{"compound": "near-interfacial O_i defect in an a-HfO2/a-SiO2 stack", "system": "d = 1.3 Å into a-HfO2 (interface 1), coordination 3 Hf for charge +1 and 1 Hf + 1 Si for charge -2", "method": "DFT-HSE06", "remark": "one site in one model; the glass itself may hold the carrier; the defect moves or rebonds away from this site; this method missed its lab check", "transition level above valence band of amorphous HfO2 (+1/0) [eV]": 0.33, "transition level below conduction band of amorphous HfO2 (+1/0) [eV]": 5.22, "transition level above valence band of amorphous SiO2 (+1/0) [eV]": 1.15, "transition level below conduction band of amorphous SiO2 (+1/0) [eV]": 6.33}
{"compound": "near-interfacial O_i defect in an a-HfO2/a-Al2O3 stack", "system": "1.8 Å deep in the a-HfO2 layer measured from interface 1, with bonds to 2 Al and 1 O when charged +2, and to 4 Al when charged -2", "method": "HISS", "remark": "one site in one model; a metastable level in HSE06; the glass itself may hold the carrier; the defect moves or rebonds away from this site; its depth differs with its charge; the same calculation in HSE06 missed its lab check", "transition level above valence band of amorphous HfO2 (+1/0) [eV]": 0.84}
{"compound": "interstitial In near the interface of amorphous HfO2 on amorphous In3GaZn2O8", "system": "5.3 Å into the amorphous HfO2 from interface 1, bonded to 6 O at charge +3, bonded to 1 Hf + 4 O at charge +1", "method": "DFT-HSE06", "remark": "one site in one model; one charge is only metastable; includes a wider rearrangement of the stack; the defect moves or rebonds away from this site; not converged with the cell's size; its depth differs with its charge; this method missed its lab check", "transition level above valence band of amorphous HfO2 (+3/+1) [eV]": 2.86, "transition level below conduction band of amorphous HfO2 (+3/+1) [eV]": 2.69}